Calculated properties

Task: estimate the rVV10 result for FeTaSe3 (P21/m) (remark: not the ground state).
Answer: compression modulus 41 GPa

Task: estimate the MACE-MPA-0 (machine-learned potential) result for ZrNbRuN3 (P6322).
Answer: compression modulus 288 GPa